First-principles data

[r²SCAN] hafnium diboride (HfB2) in P6/mmm, hexagonal, beryllium diffusion via vacancies, at a Hf lattice site with a paired Hf vacancy, rich limits bounded by the pure elements or by spontaneously forming vacancies, no competing compounds included (remark: this method missed its lab check; may not be converged with the cell's size; diffusion in real samples may be far faster): activation energy of diffusion with equilibrium vacancies, Hf-rich = 9.32 eV, activation energy of diffusion with equilibrium vacancies, B-rich = 6.11 eV
[GGA-PBEsol] clean (111) surface of iridium, band of the antisymmetric Ru-O stretch of O bonded to Ir and Ru (one mode per cell) at the reacting site after the step RuO4 → RuO3* + O*, lateral cell size 1.0 nm² (remark: such values missed their lab check in r2SCAN+rVV10; the product may have lower forms): band position (harmonic approximation) = 669 cm^-1